| Formula | Space group | Theory | E_form [eV/atom] |
|---|---|---|---|
| Ca3Cu4Al4 | I-43m | DFT-r2SCAN | -0.25 |
| monoclinic radium cobalt fluoride (RaCoF₆) | C2/m | r²SCAN+U | -2.77 |
| orthorhombic Ca-Cu-Al compound CaCu₃Al₅ | Cmcm | DFT-r2SCAN | -0.26 |
| tetragonal ordered CaSe₀.₇₅S₀.₂₅ | P4/mmm | r²SCAN+rVV10 | -2.37 |
| monoclinic potassium thallium indium bromide (K₃TlIn₂Br₆) | C2/m | r²SCAN+rVV10 | -1.36 |
| cubic Ge1 Nb6 Sb1 | Pm3̄ | DFT-r2SCAN | -0.33 |
| tetragonal Al1 Cs1 H8 N4 | P4/n | r²SCAN+rVV10 | -0.61 |
| monoclinic Dy2 Na3 Sb1 Te6 | C2/m | r²SCAN+rVV10 | -1.22 |
| triclinic C₁₁H₁₀Cl₄N₂Pd | P1̄ | r²SCAN+rVV10 | -0.16 |
| monoclinic hafnium tantalum aluminum carbide (Hf₄Ta₂Al₃C₃) | C2/c | DFT-r2SCAN | -0.74 |
| orthorhombic tantalum gallium carbide (Ta₃GaC) | Cmcm | DFT-r2SCAN | -0.56 |
| orthorhombic Ba-Pd-Bi compound BaPd₅Bi₃ | Cmcm | DFT-r2SCAN | -0.46 |